Simulation summary

- Co$_{2}$MoTa [Cmmm]: PBEsol bulk modulus 262 GPa